Simulation summary

| compound | symmetry | case | functional | remark | result |
|---|---|---|---|---|---|
| BaHf₃V₈O₂₄ | P-1, #2 | - | HSE | - | V/N 14.3 A^3/atom |
| Y₂Co₂O₇ | Fd-3m, #227 | - | r²SCAN | - | bulk modulus K 210 GPa |
| ThHf₂₄Si₇O₆₄ | P-42m, #111 | - | HSE | - | calculated electronic band gap 6.16 eV |
| Co₆GaAlB₆ | Cmcm, #63 | - | r²SCAN | - | ΔEf -0.22 eV/atom |
| HgAl2S4 | I-4 | - | HSE | - | calculated electronic band gap 3.22 eV |
| rock-salt calcium oxide | - | - | HSE | - | Nv*K* (electrons, HSE06) 3.5; HSE06 conduction-band effective mass in the light-mass direction 0.55 m_0; HSE06 conduction-band effective mass in the heavy-mass direction 0.55 m_0; assured HSE06 conduction-band complexity factor 3.5; assured DOS mass md* for electrons from HSE06 1.28 m_0; minimum vertical separation between the two lowest conduction bands near the CBM (HSE06, up to 5 eV) 4.65 eV |
| Zr₃₃PdAu₁₁C₃₀(0001) | P3, #143 | - | RPBE | - | OH adsorption energy (RPBE) 1.23 eV |
| Pd₂AgSe | Cmcm, #63 | - | r²SCAN | - | mass per unit volume 9.88 g/cm³; energy of cohesion 3.49 eV/atom; D(EF) 0.426 per eV per atom |
| Pt₅Ge₂ | C2/c, #15 | - | r²SCAN | - | V/N 16.2 A^3/atom |
| Rb₂CrSe₃(11-1) | C2/m, #12 | - | r²SCAN+rVV10 | - | surface formation energy 0.23 J m-2 |
| Ta₂CoIr₃ | I4₁md, #109 | neutral Co vacancy | r²SCAN | - | ΔM_tot per vacancy 1.24 Bohr magnetons |
| monoclinic gallium oxide | - | - | HSE06 with spin-orbit coupling where it matters, at 300 K | - | HSE06 electron DOS mass 0.27 m_0 |
| MgIr2Al | Fm-3m | (110) surface | r²SCAN | - | workfunction 4.60 eV |
| PrCoSi | P4/nmm | face: (0 0 1) | r²SCAN | - | area-averaged γ of the equilibrium crystal shape (ECS) 0.87 J m-2; fraction of the Wulff shape covered by the predominant {hkl} family 57 %; flatness of the equilibrium crystal shape 2.84; equilibrium crystal shape (ECS) elongation 1; particle sphericity from the Wulff construction 0.76; 5 nm particle formation energy -0.462 eV/atom |
| Ca₂Cd₁₅Al₂Si₆O₃₂ | P-1, #2 | - | r²SCAN | - | energy relative to competing phases 40 meV/atom; energy of cohesion 4.73 eV/atom |
| Ti₃Ir₂AlB₄(0001) | P6₃/mmc, #194 | - | r²SCAN | - | surface formation energy 2.31 J m-2 |
| thallium(I) iodate | R3m, #160 | - | r²SCAN | - | V/N 18.6 A^3/atom |
| CsAuGa₂S₄(001) | P2/m, #10 | another cut | r²SCAN+rVV10 | may be polar | surface formation energy 0.41 J m-2 |
| Hf2ReZn | Fm-3m | (331) surface | GGA-PBEsol | - | workfunction 4.03 eV |
| AsSe₂ | C2, #5 | - | r²SCAN+rVV10 | - | mass per unit volume 4.87 g/cm³; energy relative to competing phases 15 meV/atom; energy of cohesion 2.92 eV/atom |
| LiCuGa2O4 | Pc | - | HSE | - | calculated lowest direct bandgap 1.71 eV; calculated band gap including spin-orbit coupling 1.61 eV |
| MnTiN₂ | Pna2₁, #33 | - | r²SCAN | - | ΔEf -1.23 eV/atom |
| Cs₂BeSiH₆ | P3m1, #156 | - | G₀W₀@r²SCAN (with r²SCAN's spin-orbit coupling added) | - | calculated direct bandgap Eg,dir (G0W0 with SOC) 5.58 eV; calculated difference between the direct and fundamental band gaps (G0W0+SOC) 0.00 eV |
| Ba₃SrSn₄O₁₂ | Pmmm, #47 | - | r²SCANh | - | magnetic moment 0.00 Bohr magnetons per atom |